DFT results

1. ordered Ge$_{0.5}$Si$_{0.5}$O$_{2}$ (P$\bar{3}$m1, no. 164), at 6 GPa: PBE change in cell volume -4.285 %
2. GeSi$_{6}$C$_{7}$ (R3m, no. 160), at 3 GPa: rev-vdW-DF2 change in cell volume -2.765 %
3. berlinite-type GaPO$_{4}$, at 16 GPa: LDA change in cell volume -21.31 %
4. BaMnSb$_{2}$ (I4/mmm, no. 139), at 3 GPa: PBEsol change in cell volume -5.927 %
5. TaCrC2 (P-6m2), at 10 GPa: PBE change in cell volume -3.694 %
6. AlBN2 (R3m), at 5 GPa: PBEsol change in cell volume -1.902 %
7. ordered Ta$_{0.5}$Nb$_{0.5}$Co$_{3}$ (P4/mmm, no. 123), at 16 GPa: PBE change in cell volume -5.627 %
8. ordered InP$_{0.5}$As$_{0.5}$ (P$\bar{4}$m2, no. 115), at 0.5 GPa: PBEsol change in cell volume -0.767 %
9. Al$_{6}$P$_{5}$As (P3m1, no. 156), at 1 GPa: PBEsol change in cell volume -1.154 %
10. CaGa$_{2}$P$_{2}$ (P6$_{3}$/mmc, no. 194), at 2 GPa: PBE change in cell volume -2.922 %
11. LaYGa2O6 (R32), at 5 GPa: PBE change in cell volume -2.819 %
12. ordered Hf$_{0.4}$Zr$_{0.6}$O$_{2}$ (R$\bar{3}$m, no. 166), at 6 GPa: PBE change in cell volume -2.329 %
13. ordered Mg$_{1.5}$Cd$_{1.5}$Sb$_{2}$ (P$\bar{4}$2m, no. 111), at 3 GPa: PBEsol change in cell volume -6.028 %
14. RhCo$_{3}$ (P$\bar{6}$m2, no. 187), at 20 GPa: PBEsol change in cell volume -6.685 %
15. ReNbTe$_{4}$ (P3m1, no. 156), at 6 GPa: rev-vdW-DF2 change in cell volume -11.47 %
16. WMoN (R3m), at 4.5 GPa: PBEsol change in cell volume -1.237 %